First-principles data

According to ωB97M-V//ωB97X-D3(BJ), the loss of C$_2$H$_4$ from SiH$_2$(C$_2$H$_4$) to give SiH$_2$ in the gas phase (remark: not checked against measurements) has a bond cleavage energy at 0 K of 1.88 eV.
According to HSE06, N on O's site in anatase TiO2 in I41/amd (remark: the host's gap is unsure; not checked against measurements) has a (4+/1−) defect level above the top of the valence band of 2.10 eV and a (4+/1−) defect level below the bottom of the conduction band of 1.58 eV.
At the CCSD(T)//ωB97X-D3(BJ) level, the gas-phase dissociative ionization e⁻ + EtCOOH → CH3CH2CO2 + H⁺ + 2 e⁻ (parent molecule: propionic acid) shows a thermodynamic energy threshold E$_{thr}$ at 0 K of 18.29 eV.
At the r²SCAN-D4//ωB97X-D3(BJ) level, the gas-phase dissociation AlCl2(OEt) → AlCl(OEt) + Cl (remark: not checked against measurements) shows a bond cleavage energy at 0 K of 4.95 eV.
According to transition-state theory on rev-vdW-DF2//r²SCAN+rVV10, the reaction Si-H* + Ru(tmm)(CO)3 → Si-Ru(CO)3(tmm·H)* (Ru(tmm)(CO)3 = tricarbonyl(trimethylenemethane)ruthenium) on α-cristobalite SiO$_2$(101) slab with 4.9 Si-H terminations per nm² of surface (10 Pa gas pressure, 1.63 nm² cell) (remark: this method missed its lab check on sticking probabilities; with estimated vibrations) has a log k (base 10, k in s⁻¹) for the surface reaction from the adsorbed state at 250 °C of -10.1.
According to DD-PBE0, interstitial O in loosely packed, low-density amorphous InGaZnO$_4$ (5.24 g/cm³) (remark: a learned potential made the glass; not checked against measurements, and a related check on crystals missed) has a standard deviation of the ε(0/-2) transition level across defect sites of 0.19 eV and a site-to-site standard deviation of the charge transition level ε(0/-2) relative to the VBM of 0.21 eV.
According to r²SCAN+rVV10, CaTiO$_3$ (perovskite, 8 f.u.) with Al-for-Ti substitution (×1) and interstitial H (×1) (minimum-energy configuration among those sampled, fully optimized, P1 symmetry, a ≤ b ≤ c in pseudocubic notation) (remark: not checked against measurements) has an a-axis length of 3.798 Å, a unit-cell dimension b of 3.805 Å, a cell length c of 3.814 Å, a V/Z of 55.10 Å^3, an average M–X–M angle between connected octahedra of 154.3 degrees and a maximum lattice angle deviation from 90° of 1.1 degrees.
According to HSE06, interstitial C in 4H-SiC in P63mc (4H polytype, charge +1, spin 1/2, about C1 symmetry, nucleus: C with 1 C at 1.31 Å and 2 Si at 1.83 to 1.84 Å, part of the defect, 1.31 Å from the atom with the most spin) has a ¹³C hyperfine tensor eigenvalue with the smallest absolute value of -21.6 MHz, a ¹³C hyperfine tensor eigenvalue with the second-largest absolute value of -33.0 MHz, a ¹³C hyperfine tensor eigenvalue with the largest absolute value of 64.0 MHz and a part of the ¹³C hyperfine constant a$_{iso}$ due to core-electron spin polarization of -29.0 MHz.
According to r²SCAN+rVV10, one CH4 molecule on free-standing monolayer h-BN with a triangular nine-atom hole (six B and three N) whose 9 rim atoms each carry one H (in the van der Waals well) has a largest shift in position of a sheet atom of 0.05 Å and a M$_{tot}$ (spin) of 0.00 μB.
According to HSE06, Sr$_3$Al$_2$Ge$_2$ in #71 (crystal structure from r²SCAN, cell edges a, b, c in order of increasing length) has a (ρ₀λ)_a, constant mean free path of 26.2 ×10⁻¹⁶ Ω m², a ρ₀λ product along b (constant mean free path approximation) of 36.5 ×10⁻¹⁶ Ω m², a (ρ₀λ)_c, constant mean free path of 433 ×10⁻¹⁶ Ω m² and a resistivity scaling figure of merit ρλ (constant-λ approximation, from orientation-averaged σ) of 44.2 ×10⁻¹⁶ Ω m².
At the HSE06 (partly with r²SCAN force constants) + T-matrix and Boltzmann transport level, Sb on B's site in cubic BAs in F-43m (charge +1, 1 unpaired electron, no free-carrier scattering) (remark: the same calculation in r2SCAN missed its lab check on dopants that give free carriers; leaves out scattering by the defect's spin or reorientation; from a small supercell, whose images affect the defect strongly) shows a k$_L$ (300 K, defect conc. 1e17 cm⁻³) of 1580 W m⁻¹ K⁻¹, a phonon heat conductivity for 1 × 10¹⁸ defects per cubic centimetre at 300 K of 1300 W m⁻¹ K⁻¹, a lattice thermal conductivity (LTC) with 1 × 10^19 defects/cm^3 at T = 300 K of 529 W m⁻¹ K⁻¹ and a lattice thermal conductivity at 300 K for a defect concentration of 1 × 10²⁰ cm⁻³ of 116 W m⁻¹ K⁻¹.
According to r²SCAN on PBEsol geometries, random substitution of palladium by aluminum in PdAl in #198 (6.2 defects per 100 lattice sites, i.e. 12% of the Pd sublattice) has a Fermi-level DOS per atom of 0.25 states/(eV atom).